First-principles data

compound  case  method  remark  ν̃_harm [cm^-1]
bare Si(100), with buckled dimers (p(2×2))  band of the Si-N stretch of N bonded to two C and Si (mixed with the motion of the slab's own bonds; symmetric N-C stretch of CH3 bonded to N; one mode per cell) at the reacting site after the step SiMe3(NMe2) → SiMe3* + NMe2*, 1.2 nm² cell  rev-vdW-DF2  the product may have lower forms  647